Computed values

| Formula | Symmetry | System | Theory | Remark | Fermi-contact hyperfine coupling a for silicon-29 [MHz] | Axial component b of the ²⁹Si hyperfine tensor (A∥ = a + 2b) [MHz] |
|---|---|---|---|---|---|---|
| 4H-SiC | P63mc, no. 186 | vanadium-on-Si substitution next to a Mg-on-Si substitution, 4H polytype, charge -2, spin 1/2, on the quasi-cubic site of Si and the quasi-cubic site of Si, about C1 symmetry, nucleus: Si with 4 C at 1.85 to 1.89 Å, 3.1 Å from the atom with the most spin | HSE | the isotropic part lacks core polarization | -24.7 | -1.51 |